gaseous TaCl3I, name: trichloroiodotantalum by CCSD(T)//ωB97X-D3(BJ) (remark: not checked against measurements; probably a little low, as the bonds to iodine come out too short) -> vertical electron affinity 1.68 eV, anion vertical detachment energy 2.25 eV
amorphous Al2O3 film surface with an areal OH density of 7.2/nm², reaction O-H* + MoO2Cl2 → O-MoO2Cl* + HCl at a full inhibitor layer of pyrrole (bound by pyrrole + OH* → C4H4N* + H2O; 2.7 per nm²), 1.11 nm² cell, gas at 10 Pa by transition-state theory on r²SCAN+rVV10 (remark: not checked against measurements; one patch of a glass that a learned potential made; the slab has a lower form; with estimated vibrations) -> log10 of the net rate per site in s⁻¹, ignoring competing reactions (250 °C) -1.6, log10 of the net rate per site in s⁻¹, ignoring competing reactions (400 °C) -1.4, log10 of the net rate per site in s⁻¹, ignoring competing reactions (550 °C) -1.2
the third transition state in the aqueous cleavage of the Si-N bond of Si(NHSiH3)2F-NHSiH3 (a cluster model of silicon nitride) by F⁻ with NH4⁺, 3 further explicit waters, etchant at 1 mol/L, its parts already together, associative path; at this point: Si-N breaks by B3LYP-D4/C-PCM -> Si-N distance (bond to the leaving group) 2.608 Å, magnitude of the imaginary frequency 93 cm-1
Pmn21-HfO2 (polar orthorhombic) as a freestanding (110) slab 2 cation layers thick, indexed on a 3.4 × 5.1 × 3.8 Å cell, bare by r²SCAN+rVV10 (remark: not checked against measurements) -> mean bond length of O bound to 2 cations (at the surface) 2.03 Å, mean Bader charge of O bound to 2 cations (at the surface) -1.29 e, mean bond length of O bound to 3 cations (at the surface) 2.14 Å, mean Bader charge of O bound to 3 cations (at the surface) -1.33 e, mean bond length of O bound to 4 cations (at the surface) 2.18 Å, mean Bader charge of O bound to 4 cations (at the surface) -1.32 e
a-GaZnO (Ga:Zn = 1:1), Zn atom (neighbours O at 1.93, 1.94 and 1.97 Å; nearest metal Ga at 3.09 Å; 1.9 Å from the defect) at an O vacancy (charge +1; the missing O was bonded to 2 Ga and 1 Zn; nearest metals Ga at 1.9 Å, Zn at 1.9 Å, Ga at 2.5 Å, Zn at 3.0 Å and Ga at 3.4 Å) by LAK on r²SCAN geometries (remark: a learned potential made the glass; this form is never the stable one in HSE06) -> net s spin on the atom (in its PAW sphere) 0.021 electrons, net p spin on the atom (in its PAW sphere) 0.034 electrons, net d spin on the atom (in its PAW sphere) 0.013 electrons
low-cristobalite SiO2(101) with 4.9 F per nm², ligand transfer F* + SiCl(CH3)3 → Cl* + SiF(CH3)3, which hands Cl to a top Si atom (originally bonded to 3 O and 1 F), 1.63 nm² cell by RPBE//r²SCAN+rVV10 (remark: not checked against measurements) -> adsorption energy before reaction (negative if bound) 0.23 eV, reaction energy (from the separated reactants to the separated products) 0.17 eV, reaction energy (from the separated reactants to the adsorbed products, before desorption) 0.37 eV, desorption energy of the gaseous product -0.20 eV
wurtzite-type AlN with zinc substituted on 8.33% and vanadium on 4.17% of the cation sites, stress-free, one quasi-random Al42Zn4V2N48 cell by LDA (remark: the same calculation in r2SCAN+rVV10 missed its lab check) -> optical permittivity perpendicular to c 5.01, optical permittivity along c 5.26
methylated silica glass (SiCOH) with three Si atoms for every two methyl groups (simulation cell Si27C18O45H54), one NO molecule by transition-state theory on r²SCAN+rVV10 (remark: not checked against measurements; the glass is a bond-switching model; the search can miss sites where the gas takes an electron or reacts; uncertain by an order of magnitude or more; a real film may be far more permeable; in some cells one of the path's saddles is unconfirmed, so the barrier may be too low, or the top is approximate, as no saddle converged, or what the saddle joins is unconfirmed) -> log10 of the permeability in mol/(m s Pa) (dilute gas, 25 °C, median over 5 cells) -16.2, log10 of the permeability in mol/(m s Pa) (dilute gas, 200 °C, median over 5 cells) -15.6, log10 of the permeability in mol/(m s Pa) (dilute gas, 400 °C, median over 5 cells) -15.2
reaction AlH(MeCp)* → AlH* + (MeCp)* on Al/Sc-terminated Al3Sc(111) by rev-vdW-DF2 -> Al-C distance in the transition state (breaking bond) 2.22 Å, magnitude of the transition state's imaginary frequency (rigid slab) 38 cm-1, net Bader charge on the adsorbate in the transition state -0.41 e, zero-point correction to the forward barrier -0.06 eV
Au2Ga2In in P6_3/mmc, r2SCAN structure by HSE06 -> mean Fermi velocity 12.2 ×10⁵ m/s
Al adatom on a free-standing 1H-WS2 monolayer with a V_S2 column vacancy (top and bottom S of the same column missing) by HSE06+rVV10 on r²SCAN+rVV10 geometries (remark: not checked against measurements; assumes that the spin changes freely) -> barrier to pass through the sheet from where it lands 2.89 eV
Ge replacing Cu at the Σ5 [001](210) symmetrical tilt boundary of fcc Cu, one Ge atom per 0.14 nm² of boundary, pulled along its normal at 0 K with the lateral lattice held, 30-site bicrystal 3.6 Å across at its narrowest with boundaries 12 Å apart, strain counted from the clean bicrystal's length by r²SCAN (remark: not fully relaxed) -> radius of the largest void, to the nearest nucleus (at 15% strain) 2.5 Å, largest lateral slip between neighbouring atoms (at 15% strain) 1.7 Å
gas-phase reaction IrCp(vtms)(CO) → IrCp(vtms) + CO, vtms: vinyltrimethylsilane by a collision-limit estimate on ωB97M(2)//PBE0-D3(BJ) (remark: not checked against measurements) -> log10 of an upper bound on the high-pressure rate constant in s⁻¹ (200 °C) -5.6, log10 of an upper bound on the high-pressure rate constant in s⁻¹ (300 °C) -1.6, log10 of an upper bound on the high-pressure rate constant in s⁻¹ (400 °C) 1.3
Pd3In in Pm-3m, averaged over orientations, single crystal with fully diffuse surfaces by r²SCAN + a Boltzmann size-effect model (remark: not checked against measurements; its bulk resistivity comes from a calculation that missed its lab check) -> square-wire resistivity at 295 K (5 nm wide) 31.3 μΩ cm, square-wire resistivity at 295 K (10 nm wide) 20.9 μΩ cm, square-wire resistivity at 295 K (20 nm wide) 15.4 μΩ cm, square-wire resistivity at 295 K (50 nm wide) 12.0 μΩ cm
interstitial fluorine in a monoclinic HfO2(001) stack between Ti3AlC(001) electrodes, 2.0 Å from the electrode's outer plane at interface 1, 7.5×10¹³ per cm² by HSE06 (remark: one site in one model; includes a false magnetism of the electrode; far spins add noise; not checked against measurements) -> formation energy at the electrode's Fermi level (against F2 molecules) -4.97 eV
180° domain wall of (110) orientation in ZrO2 in its polar orthorhombic Pca2_1 structure, with the tetragonal pattern reversed and the polar layers in register by LDA on r²SCAN+rVV10 geometries (remark: not checked against measurements) -> wall energy 151.4 mJ/m², barrier for the whole wall to move one step (with oxygen crossing the cation plane) 38.2 mJ/m²
amorphous mixed oxide of indium, gallium and zinc in the atomic proportions 5:1:3, In atom (neighbours O at 2.01, 2.11, 2.15, 2.20 and 2.28 Å; nearest metal In at 3.30 Å; 4.87 Å from the defect) at an O vacancy (charge +1; the missing O was bonded to 2 In, 1 Ga and 1 Zn; nearest metals In at 2.1 Å, Zn at 2.3 Å, In at 2.6 Å, In at 3.2 Å and Ga at 3.2 Å) by HSE06 on r²SCAN geometries (remark: a learned potential made the glass; it may ionize in a larger cell; this form is never the stable one in HSE06) -> net s spin on the atom (in its PAW sphere) 0.003 electrons, net p spin on the atom (in its PAW sphere) 0.001 electrons, net d spin on the atom (in its PAW sphere) 0.001 electrons
reaction SiH4* → SiH3* + H* on Ni/Si-terminated NiSi(111) precovered with 1.9 acac per nm², 1.54 nm² cell, acac: acetylacetonate by rev-vdW-DF2 (remark: this method missed its lab check on clean surfaces' barriers) -> activation barrier from the adsorbed reactant 0.23 eV, reverse activation barrier from the separately adsorbed products 1.25 eV, energy of the transition state relative to the gas-phase reactant -0.08 eV
bare TiN(100), reaction MoCl5 → MoCl4* + Cl* at a full inhibitor layer of butanethiol (bound by BuSH → C4H9S* + ½ H2; 5.6 per nm²), less one molecule per cell,, 1.78 nm² cell, gas at 10 Pa by transition-state theory on optB88-vdW//r²SCAN+rVV10 (remark: not checked against measurements; from a constrained structure, not a true saddle; other bonds change too; the adsorbed precursor is ionized, so this holds only at about one per cell; the inhibitors move aside, over an unknown barrier; the reference layer relaxed to a lower form; the top may be a constrained point on the way into the layer; with estimated vibrations) -> log10 of the net rate per site in s⁻¹, ignoring competing reactions (250 °C) -4.3, log10 of the net rate per site in s⁻¹, ignoring competing reactions (400 °C) -3.5, log10 of the net rate per site in s⁻¹, ignoring competing reactions (550 °C) -3.0
polar orthorhombic (Pca21) HfO2 with W on 12.5% of the cation sites and compensating vacancies on 6.25% of the cation sites, stress-free, one quasi-random Hf26W4O64 cell by r²SCAN+rVV10 (remark: not checked against measurements; uncertain, as one strain is very soft) -> Hill bulk modulus 150 GPa, Hill shear modulus 83 GPa
CH2NH* → CH2* + NH* on Si-terminated TaSi2(10-12) by optB88-vdW//rev-vdW-DF2 (remark: the same calculation in rev-vdW-DF2 missed its lab check; the surface itself rearranges) -> activation barrier from the adsorbed reactant 0.97 eV, energy of the transition state relative to the gas-phase reactant -1.10 eV
disordered RuO2 layer on Ru(0001), with 3.8 OH per nm² (a model of ruthenium's native oxide), MoOF4 adsorbed, 1.57 nm² cell by transition-state theory on r²SCAN+rVV10 (remark: not checked against measurements; a structure isn't fully relaxed; one patch of a glass that a learned potential made; the reference surface relaxed to a lower form) -> Arrhenius activation energy of molecular desorption (250 °C) 2.08 eV, log10 of the prefactor of molecular desorption in s⁻¹ (250 °C) 17.8, log10 of the rate constant of molecular desorption in s⁻¹ (150 °C) -7.1, log10 of the rate constant of molecular desorption in s⁻¹ (250 °C) -2.3, log10 of the rate constant of molecular desorption in s⁻¹ (350 °C) 0.9, log10 of the rate constant of molecular desorption in s⁻¹ (450 °C) 3.2
amorphous mixed oxide of indium, gallium and zinc in the atomic proportions 2:1:1, O atom (bonded to 1 In, 1 Ga and 1 Zn; 3.22 Å from the defect) at an O vacancy holding one H (charge +1; as H on metal; the missing O was bonded to 2 In and 2 Zn; nearest metals Zn at 1.8 Å, Zn at 2.0 Å, In at 2.3 Å, In at 2.6 Å and Ga at 3.4 Å) by r²SCAN (remark: such values missed their lab check; a learned potential made the glass) -> quadrupole coupling C_Q of ¹⁷O 4.46 MHz, field-gradient asymmetry η 0.55
oxygen vacancy near the a-SiO2/a-InGaZnO4 interface, 0.8 Å into the amorphous InGaZnO4 from interface 1, total charge +1, reaction: H in the O vacancy → the vacancy + H on a nearby anion by r²SCAN (remark: one path at one site in one model; not checked against measurements) -> forward barrier 2.10 eV, reverse barrier 0.13 eV, reaction energy (final less initial state) 1.97 eV
GaSb, P at the Ga position, neutral, 1e20 defects/cm³ by r²SCAN + T-matrix and Boltzmann transport (remark: this method missed its lab check; rough, as its electronic state depends on the k-points) -> mean phonon-defect scattering rate from the force-constant change alone (0.5 THz) 1.2 ns⁻¹, mean phonon-defect scattering rate from the force-constant change alone (1 THz) 69 ns⁻¹, mean phonon-defect scattering rate from the force-constant change alone (1.5 THz) 94 ns⁻¹, mean phonon-defect scattering rate from the force-constant change alone (2 THz) 43 ns⁻¹, mean phonon-defect scattering rate from the force-constant change alone (3 THz) 13 ns⁻¹
wurtzite GaN in P63mc, K on Ga's site, with the pure elements as reservoirs by HSE06 (remark: not checked against measurements) -> formation energy with Fermi level in mid gap 6.88 eV, most stable charge with Fermi level in mid gap -2 e, formation energy with Fermi level at valence band top (charge +1) 6.72 eV, formation energy with Fermi level at valence band top (charge 0) 7.50 eV, formation energy with Fermi level at valence band top (charge -1) 8.57 eV, formation energy with Fermi level at valence band top (charge -2) 10.09 eV
an extra Al atom in densified amorphous SiO2, charge 0, mean over cells by DD-PBE0 on r²SCAN geometries (remark: not checked against measurements; the glass is a bond-switching model) -> barrier to migrate 10 Å from its lowest site 2.88 eV
solid Zr(C14H18Si2)(NEt2)2 (C14H18Si2 has SMILES C[Si]1(C)c2ccc[c-]2[Si](C)(C)c2ccc[c-]21), molecular crystal, space group P21/c, 4 formula units per primitive cell by rev-vdW-DF2 (remark: this method missed its lab check on differences between like compounds; this functional's sublimation energies depend on the pseudopotentials) -> static sublimation energy (no vibrations) 147.4 kJ/mol, sublimation enthalpy at 298 K (estimated as the static energy minus 2RT) 142.5 kJ/mol, energy to separate the crystal into unrelaxed molecules 154.7 kJ/mol, energy change of a free molecule on relaxing from its shape in the crystal -7.2 kJ/mol
free pair of neutral nitrogen and rhodium atoms, lowest electronic state found, the interaction energy over the bare nuclei's repulsion by scalar-relativistic r²SCAN (remark: not checked against measurements) -> screening function (1 Å apart) 0.00643, screening function (1.1 Å apart) 0.00343, screening function (1.2 Å apart) 0.00146, screening function (1.3 Å apart) 0.000197, screening function (1.4 Å apart) -0.000596, screening function (1.5 Å apart) -0.00108
B at the Rh(111)/N-terminated wurtzite AlN(000-1) coincidence interface, one solute atom per 0.75 nm², matched at 4:3 surface cells, rotated by 30°, AlN strained by -0.1% and -0.1% by PBEsol (remark: the same calculation in r2SCAN missed its lab check; an idealized interface, with no sites tried inside the AlN) -> Rice-Wang change in the work of separation per solute atom (negative if embrittling) (solute on the Rh fracture surface) -0.05 eV
interstitial K in amorphous CaMgSi2O6, charge +1, Fermi level at mid-gap, mean over cells' lowest sites by DD-PBE0 on r²SCAN geometries (remark: not checked against measurements; a learned potential made the glass) -> solution energy (against a free K atom) -2.87 eV
bare Ge(100) p(2×2) surface with tilted dimers, Xe atom (no bond to the surface) of reacted XeF2 (split into Xe (with no bond to the surface) and 2 × F (on Ge)), coverage 0.78 per nm² by r²SCAN on r²SCAN+rVV10 geometries (remark: other products may be lower) -> Bader charge of Xe (ground state) 0.06 e, Bader charge of Xe (with the core hole, counting its charge) 0.92 e, adsorbate's gain of Bader electrons with the core hole (which overstates the charge transfer) 0.15